DFT results

| compound | space group | functional | volumetric mass density [g/cm^3] | cohesive energy of the solid [eV per atom] |
|---|---|---|---|---|
| CsPa$_{3}$O$_{2}$N$_{4}$ | P4/mmm | r2SCAN+rVV10 | 7.94 | 6.84 |